Calculated properties

Task: estimate the rev-vdW-DF2 result for an interstitial P atom beneath the Mo(100) surface (1.3 P atoms/nm², lowest-energy site 2.15–4.3 Å below the surface).
Answer: height of P above the clean surface's top atoms -4.30 Å, distance from P to the nearest Mo 2.18 Å and Bader charge of P -0.92 e